{"compound": "Ge₆SiC", "space_group": "#160", "method": "DFT-r2SCAN", "density of electronic states g(E) within roughly 0.2 eV on either side of the Fermi level [states/eV per atom]": 0.059}
{"compound": "MgPt2In", "space_group": "I4/mmm", "system": "(100) surface, 6.2 Å film", "method": "HISS", "density of electronic states g(E) within roughly 0.2 eV on either side of the Fermi level [states/eV per atom]": 0.353}
{"compound": "Al₃PtNb₂", "space_group": "#194", "system": "(101̄0) surface plane, slab thickness = 9.0 Å", "method": "DFT-PBEsol", "density of electronic states g(E) within roughly 0.2 eV on either side of the Fermi level [states/eV per atom]": 0.668}
{"compound": "PdZr₂H₂", "space_group": "#139", "system": "(100) surface plane, slab thickness = 6.3 Å", "method": "HSE12s+SOC", "density of electronic states g(E) within roughly 0.2 eV on either side of the Fermi level [states/eV per atom]": 0.544}
{"compound": "TaMgN₂", "space_group": "#141", "system": "(101) surface plane, slab thickness = 11.5 Å", "method": "MS-B86bl", "density of electronic states g(E) within roughly 0.2 eV on either side of the Fermi level [states/eV per atom]": 0.258}
{"compound": "Cs3Te2Se2", "space_group": "P-1", "method": "DFT-HSE06", "density of electronic states g(E) within roughly 0.2 eV on either side of the Fermi level [states/eV per atom]": 0.083}
{"compound": "CuZnBi", "space_group": "Cmcm", "system": "sheet, 1 layer", "method": "HSE03", "density of electronic states g(E) within roughly 0.2 eV on either side of the Fermi level [states/eV per atom]": 0.212}
{"compound": "Sn₂Al₂Ba", "space_group": "#139", "system": "(100) surface plane, slab thickness = 7.0 Å", "method": "DFT-PBEsol", "remark": "doubtful", "density of electronic states g(E) within roughly 0.2 eV on either side of the Fermi level [states/eV per atom]": 0.423}